Simulation summary

According to r2SCAN+U, MgCrF6 (R-3) has a density of 3.29 g/cm³ and an energy above competing phases of -41 meV/atom.

At the G₀W₀@r2SCAN, before the exciton level, Ba3SiO5 (I4/mcm) shows a theoretical band gap by G0W0, before the exciton of 5.76 eV.